Crystal; Space group; Theory; Result
SrGaSiH; P3m1; DFT (PBEsol); theoretical bandgap 0.29 eV
TaV3Pt8Ni4; I222; DFT (PBEsol); E_f -0.47 eV per atom